DFT results

Crystal & Space group & Case & Functional & Remark & Result \\
\hline
β-Ga2O3 & C2/m & vanadium (V, which isn't a vacancy) on Ga's site, charge +1, spin 1/2, on the Ga site with 6 O at a mean 2.00 Å, about Cs symmetry, nucleus: V with 6 O at 1.87 to 2.07 Å, part of the defect and with the most spin & PBEsol on HSE06 geometries & not checked against measurements & C_Q(⁵¹V) -6.20 MHz \\
beta-trisilicon tetranitride & - & vanadium at the silicon position, charge -1, spin 1, about Cs symmetry, nucleus: V with 4 N at 1.88 to 1.94 Å, part of the defect and with the most spin & PBEsol on HSE06 geometries & not checked against measurements & C_Q(⁵¹V) 2.38 MHz \\
magnesium monoxide (MgO) & Fm-3m & vanadium at the magnesium position, charge 0, spin 3/2, about Oh symmetry, nucleus: V with 6 O at 2.14 Å, part of the defect and with the most spin & DD-PBE0 on HSE06 geometries & not checked against measurements & C_Q(⁵¹V) 0.00 MHz \\
4H-carborundum & - & complex formed by antisite carbon on the silicon sublattice and vanadium at the silicon position, 4H polytype, charge -1, spin 1, on the quasi-cubic site of Si and the quasi-cubic site of Si, about C1 symmetry, nucleus: V with 4 C at 2.01 to 2.05 Å, part of the defect and with the most spin & HSE06 & not checked against measurements & C_Q(⁵¹V) -2.48 MHz; EFG asymmetry parameter η 0.88 \\
monoclinic zirconium(IV) oxide & P21/c & vanadium at the zirconium position, charge -1, spin 1, about C1 symmetry, nucleus: V with 7 O at 2.02 to 2.33 Å, part of the defect and with the most spin & PBEsol on HSE06 geometries & not checked against measurements & C_Q(⁵¹V) -4.84 MHz \\